Simulation summary

| crystal | case | method | Ge-Si WBO (bond to leaving group) | central Ge atomic charge (IAO) [e] | IAO atomic charge on the departing Si atom [e] |
|---|---|---|---|---|---|
| first intermediate in the aqueous oxidation of the Ge-Si bond of Ge(OH)2F-SiH3 (a cluster model of SiGe) by peracetic acid | 3 further explicit waters, etchant at 1 mol/L, multistep oxidation; at this point: adduct | ωB97M-V/SMD//B3LYP-D4 | 0.90 | 1.33 | 0.42 |